r2SCAN gives the ordered BeGe0.5Si0.5N2(103) surface in No. 121 a surface energy of 2.9 J m-2.
r2SCAN gives the Ag2 Au3 Rb1(041) surface in No. 65 a surface energy of 0.7 J m-2.
r2SCAN gives Lu3 O7 Ta1 in No. 20 a theoretical energy band gap of 3.8 eV.
r2SCAN+rVV10 predicts that NF3 (trifluoramine) in No. 205 has an E_f of -0.6 eV per atom.
the Boltzmann equation for a metal (r2SCAN, scaled by Ziman's formula, with PBEsol's spin-orbit correction) gives ordered Hf0.25Zr0.75N in No. 221 (spin-orbit: if heavy) a phonon contribution to the resistivity at 77 K from Ziman's formula with the r2SCAN functional and any spin-orbit coupling (SOC) correction of 1.58 micro-ohm cm.
HSE06+D3 gives F2 O1 Sb1 in No. 2 an E_f of -1.8 eV per atom.
r2SCAN gives LaScTe2 in R-3m an a* − b* of 28.
Boltzmann equation in the hybrid HSE06 predicts that ZnCr(BO3)2 in R-3 (temperature: 300) (remark: without scattering by spins) has a κl,avg (HSE06, T = 300 K) of 6.9 W/mK, a κL along the lowest-κ direction at 300 K (HSE06, BTE) of 5.62 W/mK and a lattice thermal conductivity anisotropy ratio κ_max/κ_min at 300 K (BTE, HSE06) of 1.35.
r2SCAN gives Co1 Ni3 in No. 187 a ρ_calc of 9.23 g cm⁻³, a signed distance to the hull of all other phases (positive above) of 28 meV atom⁻¹, an E_coh of 4.66 eV per atom and a density of states at the Fermi energy of 1.13 per eV per atom.
optB86b-vdW gives TlBi2 in P6/mmm a mean atomic volume of 31 Å^3/atom.
r2SCAN predicts that In1 Na1 Sb2 in No. 113 has a theoretical energy band gap of 0.5 eV.
r2SCAN predicts that Al5 Cu3 La2 in No. 99 has a magnetic moment per atom of 0.0 μB/atom.
r2SCAN predicts that the Al1 In1 S3(10-10) surface in No. 169 has a surface energy of 0.5 J m-2.
ensemble Monte Carlo (on r2SCAN's valleys corrected by HSE06) gives ordered Mg0.5Hg0.5SnP2 in No. 82 (bands: hse06, direction: fastest, kelvin: 300, field: 100, length: 50) a peak electron drift velocity of 2.09 10⁷ cm/s, a field strength at which the electron drift velocity rises to 90% of its maximum of 9.1 kV/cm, a field strength at which the electron drift velocity vd peaks of 13 kV/cm, a relative decrease in electron velocity between the peak-velocity field and twice that field of 23 %, an electron drift velocity vd at E = 100 kV/cm of 0.88 10⁷ cm/s and an average energy per electron in an electric field of 100 kV/cm of 0.711 eV.
r2SCAN, quasi-harmonic to first order gives Cu3Si (tricopper silicide) in No. 59 a mean linear thermal expansion coefficient at 300 K from r2SCAN of 17.0 ×10⁻⁶ K⁻¹, a mean linear CTE (300–1000 K, r2SCAN) of 17.8 ×10⁻⁶ K⁻¹, a Grüneisen γ (300 K, r²SCAN) of 2.41 and an αV BT (300 K, r²SCAN) of 8.01 MPa/K. When Cu3Si (phase not stated) is measured, the linear thermal expansion coefficient is 14.6 10⁻⁶/K.
r2SCAN+rVV10 gives Bi1 Ge1 Te3 in No. 148 a bulk modulus of 24 GPa.
r2SCAN+rVV10 predicts that Al1 As4 Si1 Tl1 Zn1 in No. 82 has a modulus of rigidity (G) of 39 GPa and an elastic modulus of 98 GPa.
r2SCAN gives Ca2 O8 Pt3 in No. 166 a modulus of rigidity (G) of 47 GPa and an elastic modulus of 126 GPa.
r2SCAN predicts that the N2 O5 Zr4(011) surface in No. 42 has a surface energy of 1.3 J m-2.
LDA gives In1 Ni1 Sc1 in No. 189 a mean atomic volume of 17 Å^3/atom.
r2SCAN, from the Fermi surface predicts that Ag2 Au4 Bi1 in No. 63 has a mean intraband plasma frequency of 5.91 eV.
vdW-DF-cx predicts that Re2AlSi2 in I4/mmm has a magnetic moment per atom of 0.0 μB/atom.
r2SCAN+rVV10 gives Ni2 Se1 Ta1 Te1 in No. 62 a mean atomic volume of 18 Å^3/atom.
r2SCAN gives Be2GeS4 in I-4 a modulus of rigidity (G) of 48 GPa and an elastic modulus of 117 GPa.